Computed values

1. In5Co2Zr4(001) surface (P2/m): DFT-r2SCAN surface energy σ 1.30 J m⁻²
2. Co4FeTh(10-11) surface (P-6m2): DFT-r2SCAN surface energy σ 1.99 J m⁻²
3. Al3NiZr2(20-25) surface (R-3m), no spin: DFT-PBEsol surface energy σ 2.13 J m⁻²
4. CuIn3P2Te2 (P-4m2), (001) surface: r²SCAN+rVV10 (remark: may be polar) surface energy σ 1.03 J m⁻²
5. Mn5Ge(211) surface (P-1): DFT-r2SCAN surface energy σ 1.24 J m⁻²
6. diniobium carbide(111) surface (Pnma): DFT-r2SCAN surface energy σ 2.91 J m⁻²
7. CuCo2Fe8(40-3) surface (C2/m): DFT-r2SCAN surface energy σ 2.45 J m⁻²
8. Pd2ScSi2(112) surface (I4/mmm): DFT-r2SCAN surface energy σ 1.41 J m⁻²
9. Ti2HfC3(010) surface (Immm): DFT-r2SCAN surface energy σ 1.76 J m⁻²
10. CuMgAs(100) surface (F-43m): DFT-r2SCAN surface energy σ 0.87 J m⁻²
11. α-iron(110) surface: DFT-r2SCAN surface energy σ 2.52 J m⁻²; vs lab value: Fe (Im-3m): mean surface energy = 2.1 J/m² (generally measured just below the melting point)
12. CoOs3 (P-6m2), (0001) surface: DFT-r2SCAN surface energy σ 2.57 J m⁻²
13. BeNa2Se2(101) surface (Ibam): DFT-r2SCAN surface energy σ 0.38 J m⁻²
14. Fe2MnSi (Fm-3m), (110) surface: DFT-r2SCAN surface energy σ 2.29 J m⁻²
15. AuScGe(10-13) surface (P63mc): DFT (LDA) surface energy σ 1.50 J m⁻²
16. HfRaO3(100) surface (Pm-3m): DFT-r2SCAN surface energy σ 1.19 J m⁻²